1. monoclinic AsAt3P2Sr6 in C2/m, ordered C2/m structure with 33% unlike-atom pairs: DFT (PBEsol) ΔE relative to the C2/m ordered structure (67% unlike pairs) 0.352 meV/atom
2. triclinic Ag2Bi2CuFr3 in P-1, ordered P-1 structure with 33% unlike-atom pairs: HSE06 hybrid DFT (remark: doubtful: it includes the strain energy of another functional's geometry) ΔE relative to the C2/m ordered structure (67% unlike pairs) -0.839 meV/atom
3. monoclinic HfPt2S8Sn in C2/m: PET-OMAD-S+D3(BJ) (machine-learned potential) ΔE relative to the C2/m ordered structure (67% unlike pairs) -0.238 meV/atom
4. In3TiSn2O6 in C2/m, C2/m order with 56% unlike pairs: HSE06 hybrid DFT (remark: doubtful: it includes the strain energy of another functional's geometry) ΔE relative to the C2/m ordered structure (67% unlike pairs) -15.80 meV/atom
5. monoclinic AgAu2CsSe2 in C2/m, ordered C2/m structure with 33% unlike-atom pairs: DFT (PBEsol) ΔE relative to the C2/m ordered structure (67% unlike pairs) 8.439 meV/atom
6. monoclinic In3LaSe6Y2 in C2/m, ordered C2/m structure with 56% unlike-atom pairs: PET-OMat-S (machine-learned potential) ΔE relative to the C2/m ordered structure (67% unlike pairs) 0.061 meV/atom
7. FrAgCu2S2 in C2/c, C2/c order: mBEEF (remark: doubtful: it includes the strain energy of another functional's geometry) ΔE relative to the C2/m ordered structure (67% unlike pairs) 1.244 meV/atom
8. Ba3Cu6SiGe2 in C2/c: HSE06 hybrid DFT (remark: doubtful: it includes the strain energy of another functional's geometry) ΔE relative to the C2/m ordered structure (67% unlike pairs) -0.182 meV/atom
9. triclinic AlGa2HfZn3 in P1: vdW-DF (remark: doubtful: it includes the strain energy of another functional's geometry) ΔE relative to the C2/m ordered structure (67% unlike pairs) 0.547 meV/atom